Simulation summary

Calculations on a C atom (bonded to 4 Si at 1.79 to 1.86 Å; 2.7 Å from the defect's centre; 1.6 Å into the 4H-SiC from the interface at the Si face (0001) of 4H-SiC) at interstitial H (charge 0; spin moment 1 μB; 1.1 Å into the amorphous SiO2 from the interface at the Si face (0001) of 4H-SiC) in a stack of SiO$_2$/4H-SiC structure (polar faces) after nitridation with PBEsol ΔSCF on HSE06 geometries (remark: atoms' shifts narrowly missed their lab check; one small model of the interface) yield an initial-state term of ΔE$_B$(C 1s) relative to the same atom in the defect-free model of 0.63 eV and a final-state contribution to the C 1s core-level shift relative to the same atom without the defect of -0.07 eV.